Simulation summary

At the HSE06 hybrid DFT level, tetragonal TiZnGa2 [P4/mmm] shows a computed band gap of 0.0 eV.
At the SOGGA11-X level, cubic SrTiO3 [Pm-3m] (under +1.5% shear between [001] and [110]) shows a computed smallest direct gap of 5.801 eV and a median energy of the optical transitions of 10.74 eV. In experiments on unstrained SrTiO3 (cubic perovskite, Pm-3m), the smallest direct gap is 3.75 eV.
According to DFT-LDA, tetragonal FeTi2Ga2 [P4/mbm] has a net moment of 0.2 μB per atom.
According to r2SCAN meta-GGA, trigonal Ru2AgCu5 [P3m1] (ε = +3% along [0001], all other strain components zero) has a computed band gap of 0.0 eV.
At the BEEF-vdW level, tetragonal Co4AuSn5 [P4/mmm] shows a net moment of 0.2 μB per atom.
At the DFT-LDA level, monoclinic WSb4 [C2/c] shows a density of states within about 0.2 eV of the Fermi level of 0.432 states/eV per atom.
According to HSE06 hybrid DFT, tetragonal Ba2MnTeO6 [P4/mmm] (ordered P4/mmm structure with 33% unlike-atom pairs) has a computed band gap of 0.0 eV.
At the r2SCAN meta-GGA level, cubic UMn2 [Fd-3m] (remark: doubtful) shows a net moment of 1.0 μB per atom.
According to PET-OMat-S (machine-learned potential), orthorhombic Ru6Sn5P [Immm] has a shear modulus (Hill average) of 47.99 GPa, a Young's modulus (Hill average) of 131.5 GPa, a Poisson's ratio (Hill average) of 0.370, a longitudinal speed of sound in a polycrystal of 4.729 km/s, a transverse speed of sound in a polycrystal of 2.147 km/s and an elastic Debye temperature of 283.9 K.
According to revTPSS, Ti3C2N [Immm] has a density of states within about 0.2 eV of the Fermi level of 0.261 states/eV per atom.
At the DFT (PBEsol) level, tetragonal V2GaS4 [I4_1/amd] (+2% strain applied along the [110] axis) shows a mean transverse strain of -0.730 %.
According to WC, rutile SnO2 (biaxially strained by +1.5% in the (100) plane) has a computed band gap of 0.3 eV. In experiments on SnO2 (P42/mnm), the band gap is 3.7 eV (n-type).
At the SevenNet-0 (machine-learned potential) level, tetragonal V5Cr4 [I4/mmm] shows an energy of formation of -0.1 eV per atom.
At the r2SCAN meta-GGA level, triclinic AgCuZnSnSe4 [P1] shows a volume of 25 Å³ per atom.
According to MS-PBEl, monoclinic C5FeS5 [C2/c] has a hole mass (harmonic mean over directions) of 2.228 m_e.
According to DFT (PBEsol), hexagonal Li2Ba2AsBi [P-6m2] has an elastic Debye temperature of 229.2 K.